DFT results

P replacing S (5-fold site) in ClMnS$_2$Sb (No. 62) (1 out of 16) was studied in hybrid DFT (HSE06) (remark: not the ground state), where its calculated widest gap near the Fermi level equals 1.584 eV, its calculated gap between filled and empty levels equals 0.245 eV, its net spin moment of the cell equals 39 μB and its largest spin moment on one atom equals 4.561 μB.